Computed values

GaSBr [Pmmn, no. 59] by rVV10 -> formation energy from the elements -0.78 eV per atom